M-holmium tantalate, Mg_Ho center, at the chemical potential limit most favorable to the defect; r²SCAN with HSE06 band edges; formation energy at the VBM for charge state 0 2.57 eV
HfBi₂CaO₆ [R3, no. 146], Sn_Bi center, 3a position (0, 0, 0.71), optimal growth conditions for forming this defect; r²SCAN with HSE06 band edges; formation energy at the VBM for charge state +1 -0.77 eV
Bi₃Ca₅F [I4/mcm, no. 140], O_F center, at the chemical potential limit most favorable to the defect; r²SCAN+rVV10 with HSE06 band edges; formation energy at the VBM for charge state 0 0.08 eV; formation energy at the VBM for charge state -1 0.09 eV
thenardite-type silver(I) sulfate, Cd_Ag center, at the chemical potential limit most favorable to the defect; r²SCAN with HSE06 band edges (remark: further charges may be stable); formation energy at the VBM for charge state +1 -0.41 eV